compound, functional, result
gas-phase reaction MgEt2 → MgHEt + C2H4, PBE0-D3(BJ), magnitude of the transition state's imaginary frequency 714 cm-1; C-H distance in the transition state (breaking bond) 1.733 Å; Mg-C distance in the transition state (breaking bond) 2.258 Å; Mg-H distance in the transition state (forming bond) 1.799 Å
gas-phase reaction Si(iBu)(NMe2)3 → SiH(NMe2)3 + Me2C=CH2, PBE0-D3(BJ), magnitude of the transition state's imaginary frequency 413 cm-1; C-H distance in the transition state (breaking bond) 1.900 Å; Si-C distance in the transition state (breaking bond) 2.206 Å; Si-H distance in the transition state (forming bond) 1.575 Å